Formula, Space group, observed, Method, Remark, Volumetric mass density [g/cm³]
La2Pt4GaSn3, P-4m2, -, r²SCAN, -, 11.2
Sr7Ca, P-6m2, -, r²SCAN, -, 2.48
Sr2TmNbO6, Imm2, -, r²SCAN, -, 6.23
C10H8AgClN2, C2/c, -, r2SCAN+rVV10, -, 2.23
Nowotny chimney-ladder Tc4Si7, -, "TcSi1.750 (alloy, P-4c2): density = 6.605 g/cm³ (X-ray)", r²SCAN, -, 6.58
AgW3O9F, Cc, -, r²SCAN, -, 7.27
CaBi2(O2)(PO4)2, Fdd2, -, r²SCAN, -, 5.25
CaPdF5, Immm, -, r²SCAN, -, 3.68
AgCuPtF6, P42nm, -, r²SCAN, elastically unstable, 6.42
CsBBr4, Cmcm, -, r2SCAN+rVV10, -, 3.27
Dy3S4, I-43d, -, r²SCAN, -, 7.19
Fe3ZnSb8, P2/m, -, r²SCAN, -, 7.61
MgSi, Cmcm, -, r²SCAN, elastically unstable, 2.33
La2NiSnO6, R-3, -, r2SCAN+U, -, 7.12
Ba2P2Se6, R-3, -, r2SCAN+rVV10, -, 4.77
Ta3Co3C, Fd-3m, -, r²SCAN, -, 13.4
Y3Ir8In, R3m, -, r²SCAN, -, 15
SrNbO2N, Ima2, -, r²SCAN, -, 5.71
BaIrAl3, Imma, -, r²SCAN, -, 6.13
Mo3Al4Si2, C2, -, r²SCAN, -, 5.75
Bi5FeTi3O15, Cm, -, r2SCAN+U, -, 7.80
Sc2Rh4Ga3, C2/m, -, r²SCAN, -, 8.68
Sr28In11, Imm2, -, r²SCAN, -, 3.83
MgZr2Ga9, P4/mmm, -, r²SCAN, -, 6.70
AuInGeSe3, Cmcm, -, r²SCAN, -, 7.12
Sr2Ni4SnSb3, P-4m2, -, r²SCAN, -, 7.23
Ag2SnSiTe4, Fmm2, -, r2SCAN+rVV10, -, 5.82
Sc5Te4, I4/m, -, r2SCAN+rVV10, elastically unstable, 5.08
Pd13S3, Fd-3m, -, r²SCAN, -, 10.4
Mn8Co, I4/mmm, -, r²SCAN, -, 6.54
Ca2Cu4GeP3, P-4m2, -, r²SCAN, -, 5.19
RbPdF5, Imma, -, r²SCAN, -, 3.94